hexagonal ZrTa<sub>2</sub>AlC<sub>2</sub> in P6<sub>3</sub>/mmc, hexagonal; DFT-r2SCAN; shear modulus 149 GPa; Young's modulus 360 GPa
hexagonal CsErS<sub>2</sub> in P6<sub>3</sub>/mmc, hexagonal; r²SCAN+rVV10; shear modulus 30 GPa; Young's modulus 74 GPa
MgV2O5 in Cmcm; r²SCAN+U+rVV10; shear modulus 40 GPa; Young's modulus 108 GPa
monoclinic CdZnP<sub>4</sub> in P2<sub>1</sub>/c, monoclinic; DFT-r2SCAN; shear modulus 37 GPa; Young's modulus 94 GPa
monoclinic ZnCo<sub>2</sub>N<sub>2</sub> in C2/m, monoclinic; DFT-r2SCAN; shear modulus 31 GPa; Young's modulus 85 GPa
BiCu2SbS4 in Pmc21; r²SCAN+D4; shear modulus 29 GPa; Young's modulus 74 GPa
trigonal Ni<sub>6</sub>Sc<sub>2</sub>O<sub>9</sub> in P-31m, trigonal; r²SCAN+U; shear modulus 94 GPa; Young's modulus 241 GPa
orthorhombic Ti<sub>3</sub>Ru<sub>6</sub>AlGe<sub>2</sub> in Immm, orthorhombic; DFT-r2SCAN; shear modulus 123 GPa; Young's modulus 315 GPa